Compound; Symmetry; Theory; Remark; Result
interface between iridium (111) and anatase-structured titanium dioxide (101); -; r2SCAN+rVV10; this method failed a lab check: a work of adhesion's change between two substrates; "work of separation 0.950 J/m²; work of adhesion (at most twice the metal's surface energy) 0.947 J/m²; contact angle 132 degrees"
bcc molybdenum (100)/tetragonal Ta2Se (001); -; r2SCAN+rVV10; -; "work of separation 1.93 J/m²; shortest distance across 2.43 Å; contact potential 0.424 eV"
Fm-3m LiI(100) on P42/mnm SnO2(100); -; r2SCAN+rVV10 with HSE06 band edges; -; "valence offset (film less substrate) 2.56 eV; conduction offset (film less substrate) 4.67 eV"
tetragonal Sc-Zr-In compound ScZr2In; I4/mmm; r2SCAN meta-GGA; -; bulk modulus 87 GPa
interface between iridium (111) and strontium fluoride (111); -; r2SCAN+rVV10; this method failed a lab check: a work of adhesion's change between two substrates; "work of separation 0.540 J/m²; work of adhesion (at most twice the metal's surface energy) 0.540 J/m²; contact angle 144 degrees"
Sn(100) on HfO2(001) (tetragonal zirconia structure); -; r2SCAN+rVV10; this method failed a lab check: a work of adhesion's change between two substrates; "work of separation 0.400 J/m²; work of adhesion (at most twice the metal's surface energy) 0.404 J/m²; contact angle 109 degrees"
Cr3Si-type Mo3Al; -; r2SCAN meta-GGA; -; "shear modulus 130 GPa; Young's modulus 330 GPa"
fcc aluminum (100)/cubic barium magnesium tungstate (100); -; r2SCAN+rVV10; -; "shortest distance across 1.84 Å; interface dipole 0.352 eV"
HfCuSiAs; P4/nmm; r2SCAN meta-GGA; -; "shear modulus 81 GPa; Young's modulus 203 GPa"
silicon/Si0.90625Sn0.09375, pseudomorphic on Si0.90625Sn0.09375(110); -; HSE06 + SOC; -; "hole barrier from the first layer into the second -0.169 eV; calculated first layer's gap 0.983 eV"
film of cubic barium zirconate (110) on orthorhombic barium metasilicate (001); -; r2SCAN+rVV10 with HSE06 band edges; -; "valence offset (film less substrate) 0.707 eV; conduction offset (film less substrate) -1.07 eV"
film of hexagonal beryllium oxide (11-20) on cubic indium arsenide (110); -; r2SCAN+rVV10 with HSE06 band edges; -; "valence offset (film less substrate) -3.34 eV; conduction offset (film less substrate) 5.97 eV"
fcc aluminum (111)/orthorhombic SrCaSi (001); -; r2SCAN+rVV10; this method failed a lab check: work of separation; work of separation 1.25 J/m²
fcc copper (100)/tetragonal XeIF7 (001); -; r2SCAN+rVV10; -; "shortest distance across 1.92 Å; interface dipole -2.27 eV"
cubic cobalt monosilicide (110)/cubic indium phosphide (110); -; r2SCAN+rVV10; this method failed a lab check: work of separation; work of separation 1.49 J/m²
tetragonal AlInP2 (001) [zincblende (100)]/tetragonal bismuth oxyfluoride (001); -; r2SCAN+rVV10; -; "work of separation 0.475 J/m²; shortest distance across 2.33 Å; interface dipole 0.837 eV"
film of rock-salt potassium fluoride (100) on rhombohedral manganese titanate (0001); -; r2SCAN+rVV10 with HSE06 band edges; -; "valence offset (film less substrate) -3.91 eV; conduction offset (film less substrate) 1.13 eV"
cubic strontium sulfide (100)/tetragonal lanthanum copper oxysulfide (001); -; r2SCAN+rVV10; -; "work of separation 1.04 J/m²; shortest distance across 2.25 Å; interface dipole -1.08 eV"
orthorhombic rhenium germanide Re3Ge7; Cmcm; r2SCAN meta-GGA; -; bulk modulus 165 GPa
indium monoselenide/Mo0.5W0.5S2 heterobilayer; -; r2SCAN+rVV10 with HSE06 band edges; -; electron barrier from the lower sheet into the upper -0.0305 eV
fcc gold (100)/orthorhombic potassium niobate (010), coincidence cell 3; -; r2SCAN+rVV10; -; "shortest distance across 2.25 Å; interface dipole 0.835 eV"
I4/mmm Mn2Au(001) on F-43m CdTe(100); -; r2SCAN+rVV10; this method failed a lab check: work of separation; work of separation 1.55 J/m²
R-3m PtTe(0001) on Fm-3m RbH(110); -; r2SCAN+rVV10; -; "shortest distance across 3.52 Å; interface dipole 1.52 eV"
film of hexagonal gallium(II) sulfide (0001) on cubic zirconia (111); -; r2SCAN+rVV10 with HSE06 band edges; -; "valence offset (film less substrate) 1.13 eV; conduction offset (film less substrate) -1.59 eV"
cubic cadmium selenide (100)/cubic zinc diselenide (100); -; r2SCAN+rVV10; -; "work of separation 0.538 J/m²; shortest distance across 2.89 Å; interface dipole 0.0789 eV"
wolframite indium niobate (110)/hexagonal sodium peroxide (10-10); -; r2SCAN+rVV10; -; "work of separation 1.48 J/m²; shortest distance across 2.11 Å; interface dipole 0.867 eV"
P42/mnm TiO2(100) on Fm-3m ScN(100); -; r2SCAN+rVV10 with HSE06 band edges; -; "valence offset (film less substrate) -2.95 eV; conduction offset (film less substrate) -0.500 eV"
orthorhombic bismuth trifluoride (010)/cubic tin telluride (100); -; r2SCAN+rVV10; -; "work of separation 0.317 J/m²; shortest distance across 2.85 Å; interface dipole -0.0138 eV"
bcc lithium (100)/tetragonal ditantalum silicide (101), coincidence cell 4; -; r2SCAN+rVV10; -; "work of separation 2.15 J/m²; shortest distance across 2.43 Å; contact potential -1.06 eV"
R-3 YI3(0001) on F-43m GaP(111)A, fit 2; -; r2SCAN+rVV10; -; "work of separation 0.446 J/m²; shortest distance across 2.53 Å; interface dipole 0.236 eV"
tin selenide (100) (Pnma)/cubic sodium selenide (111); -; r2SCAN+rVV10; -; "work of separation 0.353 J/m²; shortest distance across 3.08 Å; interface dipole 0.914 eV"
oP10-CrB4 (001)/cubic SrMg (110); -; r2SCAN+rVV10; -; "work of separation 2.59 J/m²; shortest distance across 2.33 Å; contact potential 1.99 eV"